Relaxed structures from a DFT study of AlH3 adsorbed on Al/Ru-terminated RuAl(110)

They can include metastable forms and reference structures, such as a clean host or a free molecule. Learned potentials proposed many of the starting structures, and made any amorphous part.

A slab (Al33H3Ru32), relaxed in rev-vdW-DF2 with the first 32 atoms held:
68
Lattice="10.3674 0 0 -3.4558 9.7744 0 0 0 22.5" pbc="T T F"
Ru 0.864 1.222 6
Al 3.456 1.222 6
Ru 6.048 1.222 6
Al 8.639 1.222 6
Al 0 3.665 6
Ru 2.592 3.665 6
Al 5.184 3.665 6
Ru 7.776 3.665 6
Ru -0.864 6.109 6
Al 1.728 6.109 6
Ru 4.32 6.109 6
Al 6.912 6.109 6
Al -1.728 8.553 6
Ru 0.864 8.553 6
Al 3.456 8.553 6
Ru 6.048 8.553 6
Al 0 0 8.116
Ru 2.592 0 8.116
Al 5.184 0 8.116
Ru 7.776 0 8.116
Ru -0.864 2.444 8.116
Al 1.728 2.444 8.116
Ru 4.32 2.444 8.116
Al 6.912 2.444 8.116
Al -1.728 4.887 8.116
Ru 0.864 4.887 8.116
Al 3.456 4.887 8.116
Ru 6.048 4.887 8.116
Ru -2.592 7.331 8.116
Al 0 7.331 8.116
Ru 2.592 7.331 8.116
Al 5.184 7.331 8.116
Ru 0.87 1.22 10.218
Al 3.457 1.227 10.209
Ru 6.045 1.225 10.212
Al 8.638 1.223 10.201
Al -0.002 3.666 10.214
Ru 2.593 3.666 10.211
Al 5.182 3.667 10.22
Ru 7.771 3.667 10.212
Ru -0.873 6.113 10.217
Al 1.726 6.11 10.2
Ru 4.32 6.108 10.211
Al 6.907 6.106 10.209
Ru 6.052 8.547 10.218
Al -1.729 8.554 10.241
Ru 0.857 8.56 10.217
Al 3.454 8.554 10.214
Ru 7.772 0.028 12.291
Ru 4.314 2.44 12.296
Ru 9.475 2.438 12.291
Al 6.886 2.462 12.343
Ru 0.888 4.896 12.291
Al 3.477 4.872 12.343
Ru 6.049 4.894 12.296
Al -0.015 7.341 12.303
Ru 2.591 7.305 12.291
Al -3.445 9.767 12.305
Ru 2.629 0.056 12.427
Al 1.701 2.451 12.352
Al -1.706 4.884 12.352
Ru 7.734 7.278 12.427
Al 5.167 7.353 12.352
Al 1.74 9.755 12.352
H 2.865 0.399 14.038
H 7.504 6.932 14.038
Al -1.728 8.553 14.331
H -1.725 8.552 15.915

A slab (Al33H3Ru32), relaxed in rev-vdW-DF2 with the first 32 atoms held:
68
Lattice="10.3674 0 0 -3.4558 9.7744 0 0 0 22.5" pbc="T T F"
Ru 0.864 1.222 6
Al 3.456 1.222 6
Ru 6.048 1.222 6
Al 8.639 1.222 6
Al 0 3.665 6
Ru 2.592 3.665 6
Al 5.184 3.665 6
Ru 7.776 3.665 6
Ru -0.864 6.109 6
Al 1.728 6.109 6
Ru 4.32 6.109 6
Al 6.912 6.109 6
Al -1.728 8.553 6
Ru 0.864 8.553 6
Al 3.456 8.553 6
Ru 6.048 8.553 6
Al 0 0 8.116
Ru 2.592 0 8.116
Al 5.184 0 8.116
Ru 7.776 0 8.116
Ru -0.864 2.444 8.116
Al 1.728 2.444 8.116
Ru 4.32 2.444 8.116
Al 6.912 2.444 8.116
Al -1.728 4.887 8.116
Ru 0.864 4.887 8.116
Al 3.456 4.887 8.116
Ru 6.048 4.887 8.116
Ru -2.592 7.331 8.116
Al 0 7.331 8.116
Ru 2.592 7.331 8.116
Al 5.184 7.331 8.116
Ru 0.837 1.241 10.224
Al 3.434 1.221 10.2
Ru 6.026 1.189 10.172
Al 8.623 1.219 10.239
Al 5.188 3.648 10.239
Al -0.003 3.682 10.239
Ru 2.592 3.665 10.237
Ru 7.776 3.665 10.224
Ru -0.84 6.141 10.172
Al 1.751 6.109 10.2
Ru 4.348 6.089 10.224
Al 6.93 6.111 10.239
Al 3.463 8.531 10.2
Al -1.734 8.574 10.2
Ru 0.865 8.552 10.203
Ru 6.048 8.552 10.237
Al 6.812 2.301 12.223
Al -1.626 5.029 12.224
Ru 2.572 0.014 12.293
Ru 4.234 2.393 12.304
Ru 0.952 4.937 12.304
Ru 2.614 7.315 12.293
Ru -2.572 7.429 12.304
Al 0.017 7.353 12.326
Ru 4.302 9.675 12.304
Al 1.713 9.752 12.326
Al 10.317 0.095 12.382
Al 1.622 2.459 12.382
Al 3.564 4.871 12.382
Al 5.235 7.234 12.382
Ru 9.375 2.535 12.471
Ru 6.179 4.795 12.471
H 9.43 2.502 14.133
H 6.14 4.827 14.134
Al 7.78 3.66 14.265
H 7.779 3.659 15.847
